monoclinic Au2Zn8Ga (C2/m, No. 12)
functional: DFT-r2SCAN
spectral reflectance R(λ) at 450 nm: 76 %
spectral reflectance R(λ) at 550 nm: 80 %
spectral reflectance R(λ) at 633 nm: 82 %
spectral reflectance R(λ) at 650 nm: 82 %

tetragonal Mg8In (I4/mmm, No. 139)
functional: DFT-r2SCAN
spectral reflectance R(λ) at 450 nm: 89 %
spectral reflectance R(λ) at 550 nm: 90 %
spectral reflectance R(λ) at 633 nm: 89 %
spectral reflectance R(λ) at 650 nm: 89 %

BaAu2SnBi (P21/m)
functional: r²SCAN+rVV10
spectral reflectance R(λ) at 450 nm: 52 %
spectral reflectance R(λ) at 550 nm: 50 %
spectral reflectance R(λ) at 633 nm: 50 %
spectral reflectance R(λ) at 650 nm: 50 %

YIr2 (P63/mmc)
functional: DFT-r2SCAN
spectral reflectance R(λ) at 450 nm: 58 %
spectral reflectance R(λ) at 550 nm: 62 %
spectral reflectance R(λ) at 633 nm: 63 %
spectral reflectance R(λ) at 650 nm: 62 %

ScZrPt4Si2 (Amm2)
functional: DFT-r2SCAN
spectral reflectance R(λ) at 450 nm: 52 %
spectral reflectance R(λ) at 550 nm: 52 %
spectral reflectance R(λ) at 633 nm: 50 %
spectral reflectance R(λ) at 650 nm: 49 %

orthorhombic TiCuAl (Cmcm, No. 63)
functional: DFT-r2SCAN
spectral reflectance R(λ) at 450 nm: 50 %
spectral reflectance R(λ) at 550 nm: 50 %
spectral reflectance R(λ) at 633 nm: 53 %
spectral reflectance R(λ) at 650 nm: 54 %

tetragonal Sc2InGa2 (P4/mbm, No. 127)
functional: DFT-r2SCAN
spectral reflectance R(λ) at 450 nm: 51 %
spectral reflectance R(λ) at 550 nm: 51 %
spectral reflectance R(λ) at 633 nm: 50 %
spectral reflectance R(λ) at 650 nm: 51 %

tetragonal Ag2Au6Zn (P4_2/mnm, No. 136)
functional: DFT-r2SCAN
spectral reflectance R(λ) at 450 nm: 39 %
spectral reflectance R(λ) at 550 nm: 83 %
spectral reflectance R(λ) at 633 nm: 90 %
spectral reflectance R(λ) at 650 nm: 91 %

hexagonal ScIrGa (P-62m, No. 189)
functional: DFT-r2SCAN
spectral reflectance R(λ) at 450 nm: 54 %
spectral reflectance R(λ) at 550 nm: 41 %
spectral reflectance R(λ) at 633 nm: 48 %
spectral reflectance R(λ) at 650 nm: 53 %

Fe2PtCu (P4/mmm)
functional: DFT-r2SCAN
spectral reflectance R(λ) at 450 nm: 54 %
spectral reflectance R(λ) at 550 nm: 62 %
spectral reflectance R(λ) at 633 nm: 64 %
spectral reflectance R(λ) at 650 nm: 64 %

tetragonal SrYIn2 (P4/mmm, No. 123)
functional: DFT-r2SCAN
spectral reflectance R(λ) at 450 nm: 59 %
spectral reflectance R(λ) at 550 nm: 63 %
spectral reflectance R(λ) at 633 nm: 60 %
spectral reflectance R(λ) at 650 nm: 60 %

Mn2Fe (I4/mmm)
functional: DFT-r2SCAN
spectral reflectance R(λ) at 450 nm: 54 %
spectral reflectance R(λ) at 550 nm: 58 %
spectral reflectance R(λ) at 633 nm: 59 %
spectral reflectance R(λ) at 650 nm: 59 %

hexagonal Y2NbIr3 (P6_3/mmc, No. 194)
functional: DFT-r2SCAN
spectral reflectance R(λ) at 450 nm: 52 %
spectral reflectance R(λ) at 550 nm: 52 %
spectral reflectance R(λ) at 633 nm: 55 %
spectral reflectance R(λ) at 650 nm: 55 %

LaPd4B (P6/mmm)
functional: DFT-r2SCAN
spectral reflectance R(λ) at 450 nm: 52 %
spectral reflectance R(λ) at 550 nm: 58 %
spectral reflectance R(λ) at 633 nm: 55 %
spectral reflectance R(λ) at 650 nm: 55 %

orthorhombic Y2Ag3Al5 (Ibam, No. 72)
functional: DFT-r2SCAN
spectral reflectance R(λ) at 450 nm: 49 %
spectral reflectance R(λ) at 550 nm: 47 %
spectral reflectance R(λ) at 633 nm: 48 %
spectral reflectance R(λ) at 650 nm: 48 %

tetragonal Sc5Zr4Ag (P4/mmm, No. 123)
functional: DFT-r2SCAN
spectral reflectance R(λ) at 450 nm: 52 %
spectral reflectance R(λ) at 550 nm: 53 %
spectral reflectance R(λ) at 633 nm: 56 %
spectral reflectance R(λ) at 650 nm: 56 %

cubic Ti3In (Pm-3m, No. 221)
functional: DFT-r2SCAN
spectral reflectance R(λ) at 450 nm: 50 %
spectral reflectance R(λ) at 550 nm: 55 %
spectral reflectance R(λ) at 633 nm: 63 %
spectral reflectance R(λ) at 650 nm: 63 %

Rh5ZnAl4 (P4/mmm)
functional: DFT-r2SCAN
spectral reflectance R(λ) at 450 nm: 47 %
spectral reflectance R(λ) at 550 nm: 48 %
spectral reflectance R(λ) at 633 nm: 50 %
spectral reflectance R(λ) at 650 nm: 51 %

orthorhombic La2YRhAl3Si2 (Amm2, No. 38)
functional: DFT-r2SCAN
spectral reflectance R(λ) at 450 nm: 49 %
spectral reflectance R(λ) at 550 nm: 53 %
spectral reflectance R(λ) at 633 nm: 54 %
spectral reflectance R(λ) at 650 nm: 55 %

tetragonal CaIr2Zn2B (P4/mmm, No. 123)
functional: DFT-r2SCAN
spectral reflectance R(λ) at 450 nm: 40 %
spectral reflectance R(λ) at 550 nm: 38 %
spectral reflectance R(λ) at 633 nm: 43 %
spectral reflectance R(λ) at 650 nm: 46 %

cubic Zr4Co7Ge6 (Im-3m, No. 229)
functional: DFT-r2SCAN
spectral reflectance R(λ) at 450 nm: 50 %
spectral reflectance R(λ) at 550 nm: 53 %
spectral reflectance R(λ) at 633 nm: 54 %
spectral reflectance R(λ) at 650 nm: 54 %

tetragonal Mg3Pd4Sn (I4/mmm, No. 139)
functional: DFT-r2SCAN
spectral reflectance R(λ) at 450 nm: 32 %
spectral reflectance R(λ) at 550 nm: 53 %
spectral reflectance R(λ) at 633 nm: 72 %
spectral reflectance R(λ) at 650 nm: 75 %

Ti2CrNi (Fm-3m)
functional: DFT-r2SCAN
spectral reflectance R(λ) at 450 nm: 56 %
spectral reflectance R(λ) at 550 nm: 55 %
spectral reflectance R(λ) at 633 nm: 57 %
spectral reflectance R(λ) at 650 nm: 58 %

orthorhombic Zr3Ir2Si3 (Cmcm, No. 63)
functional: DFT-r2SCAN
spectral reflectance R(λ) at 450 nm: 47 %
spectral reflectance R(λ) at 550 nm: 46 %
spectral reflectance R(λ) at 633 nm: 47 %
spectral reflectance R(λ) at 650 nm: 47 %